Within r2SCAN, a substitutional chromium impurity at the vanadium site in V₄Mn₃CaO₁₂ [Im3̄, No. 204] (substitution level 1/8) is found to have a substitution energy of 0.75 eV. Within PBEsol+D3(BJ), a substitutional silicon impurity at the gallium site (site 2 of 2) in ordered Ga₀.₃₇₅Al₀.₆₂₅P [Amm2, No. 38] (substitution level 1/6) (remark: doubtful: it includes the strain energy of another functional's geometry) is found to have a substitution energy of 1.01 eV.